Calculated properties

Task: estimate the ωB97M-V//ωB97X-D3(BJ) result for the gas-phase dissociation StBu⁻ → tBu⁻ + S (parent molecule: tert-butanethiyl radical) (remark: not checked against measurements).
Answer: dissociation energy at 0 K 5.17 eV

Task: estimate the ωB97M-V//ωB97X-D3(BJ) result for the dissociation of gaseous NF₂Br⁺ into NF₂ and Br⁺ (remark: not checked against measurements).
Answer: dissociation energy at 0 K 1.86 eV

Q: What does ωB97M-V//ωB97X-D3(BJ) give for BOF⁻(g) → BO⁻(g) + F(g) (remark: not checked against measurements; the ion is at best metastable)?
A: The dissociation energy at 0 K is 4.23 eV.

Q: What does ωB97M-V//ωB97X-D3(BJ) give for the gas-phase dissociation InEt3⁺ → InEt2 + C2H5⁺ (remark: not checked against measurements)?
A: The dissociation energy at 0 K is 3.03 eV.